Simulation summary

* hafnium metal (P6₃/mmc), Clᵢ diffusion: PBEsol on rescaled r2SCAN geometries (remark: not checked against measurements) migration barrier for diffusion within the (001) plane (without zero-point energy) 1.85 eV, migration barrier for diffusion within the (001) plane (with zero-point energy from r2SCAN) 1.82 eV